DFT results

rVV10 run on TiSSe (No. 166) finished: density of states within about 0.2 eV of the Fermi energy = 0.258 states/eV per atom
DFT-r2SCAN run on behierite (BTaO4) finished: compression modulus = 299 GPa
PET-OMAD-S (machine-learned potential) run on aluminum monoxycarbide (Al2CO) (No. 115), -2% biaxial strain in the (001) plane finished: V/N = 11.0 Å³ per atom
DFT-PBEsol run on Nb2HfC3 (No. 71) finished: lowest q = 0 optical phonon frequency ν_opt (minus sign if imaginary) = 171.4 cm⁻¹, electron-phonon interaction constant lambda = 0.592, electronic mean free path at room temperature = 5.494 nm
PET-OMat-S (machine-learned potential) run on W2RuN (No. 187) finished: G_VRH = 123.4 GPa, isotropic Young's modulus in the Voigt–Reuss–Hill (VRH) scheme = 326.5 GPa, elastic constant C11 = 465.0 GPa, elastic constant C12 = 218.4 GPa, elastic constant C13 = 213.9 GPa, elastic constant C33 = 552.6 GPa
DFT-r2SCAN run on MgGa2O3Se (No. 1) finished: E_f = -1.89 eV atom⁻¹
r2SCAN-L run on RbMgSbI6 (No. 149) finished: E_f = -1.06 eV atom⁻¹
MVS run on K5AuO2Te (P4/mmm) (remark: doubtful) finished: hole effective mass mh* harmonically averaged over directions = 2.341 m_e